Computed values

compound  space group  method  density of states at the Fermi energy including spin-orbit interaction [per eV per atom]  E_coh with spin-orbit coupling [eV/atom]
monoclinic yttrium iridium chloride Y₄IrCl₅  C2/m  r²SCAN+rVV10  0.35  5.06